Simulation summary

formula; space group; case; theory; surface energy [J/m²]
Pt2Sb3; R-3; (10-10) surface; r²SCAN; 0.72